At the r2SCAN level, alpha-WB in I41/amd (+3% uniaxial strain along [100]) shows a density of states within about 0.2 eV of the Fermi energy of 0.286 states/eV per atom, an E$_{strained}$ − E$_{unstrained}$ of 11.98 meV atom⁻¹ and a σ$_{uniaxial}$ (tensile > 0) of 12.30 GPa.